Calculated properties

solid Ba(C14H23)2(thf) (C14H23 has SMILES CC(C)c1cc(C(C)C)c(C(C)C)[cH-]1), molecular solid in C2/c, primitive cell of 2 formula units, assumed to pack like the corresponding strontium compound | rev-vdW-DF2 | mean bond length ⟨d(Ba–O)⟩ 2.765 Å | mean bond length ⟨d(Ba–C)⟩ 2.997 Å | closest intermolecular H···H contact 2.15 Å | intermolecular d_min(C···H) 2.77 Å | closest intermolecular C···C contact 3.64 Å